Calculated properties

the reaction Ru(Me-amd)(CO)* → Ru(Me-amd)* + CO* on Ru(0001), Me-amd: N,N'-dimethylacetamidinate | harmonic transition-state theory on r2SCAN+rVV10//rev-vdW-DF2 (remark: the same calculation in rev-vdW-DF2 missed its lab check on barriers; close to its periodic image, so may depend on the cell's size) | 200 °C forward rate constant, log10(k/s⁻¹): 10.0 | 300 °C forward rate constant, log10(k/s⁻¹): 10.5 | 400 °C forward rate constant, log10(k/s⁻¹): 10.8 | 300 °C reverse rate constant per site at unit coverages, log10(k/s⁻¹): 12.4
the reaction CH2CHC(O)CHCHCCH* + O* → CHCHC(O)CHCHCCH* + OH* on Mo(110) | harmonic transition-state theory on r2SCAN+rVV10//rev-vdW-DF2 (remark: the same calculation in rev-vdW-DF2 missed its lab check on barriers) | log10 of the forward rate constant in site⁻¹ s⁻¹ at 200 °C and unit coverages: -2.2 | log10 of the forward rate constant in site⁻¹ s⁻¹ at 300 °C and unit coverages: 0.4 | log10 of the forward rate constant in site⁻¹ s⁻¹ at 400 °C and unit coverages: 2.3 | 300 °C reverse rate constant per site at unit coverages, log10(k/s⁻¹): 5.0